Simulation summary

With r2SCAN, we obtain for Pb₄HgTe₅ (lead mercury telluride) (I4/mmm) ((001) in-plane biaxial strain of +1%) a V/N of 34 Å3/atom.
Calculations on Al₂B₃N₃P₂ (R3m) with vdW-DF2 yield an electronic density of states near the Fermi level (within about 0.2 eV) of 0.130 states/eV per atom.